Simulation summary

RbAlHf2S5O in Amm2
functional: DFT (LDA)
calculated energy band gap: 0.7 eV

Bi2 O2 Se1 in I4/mmm, (101) surface, 3.7-Å-thick slab
functional: LAK
remark: doubtful: it includes the strain energy of another functional's geometry
surface energy σ: 0.4 J m-2

As2 Ga2 In2 P1 Sb1 in Pm
functional: LAK
volume per atom: 28 Å^3/atom

MoAl5 in P6322
functional: optB88-vdW
electronic density of states near the Fermi level (within about 0.4 eV): 0.199 states/eV per atom